Within DFT (PBEsol), Ir/Pt(111) (single adatom, 3% biaxial tensile strain) (remark: functionals disagree on its spin) is found to have a distance to the closest Pt atom at the energetically most favorable site of 2.39 Å, a height above the topmost atom of the clean surface at the most stable adsorption site of 1.43 Å, a Bader charge at the most stable site of 0.10 e, an abs(μ_spin) on the adatom (Hirshfeld, lowest site) of 0.00 Bohr magnetons and a ΔE(hcp − fcc) of 0.261 eV.